{"formula": "ScMg2HfPd4", "sg": "R-3m", "xc": "r²SCAN", "K0 [GPa]": 123}
{"formula": "triclinic TaCuPS₅", "sg": "P1̄", "xc": "r2SCAN+rVV10", "K0 [GPa]": 27}
{"formula": "cubic Al₂₀Cr₂Pr", "sg": "Fd3̄m", "xc": "r²SCAN", "K0 [GPa]": 91}
{"formula": "monoclinic Mo₂ZrScC₃", "sg": "Cm", "xc": "r²SCAN", "K0 [GPa]": 196}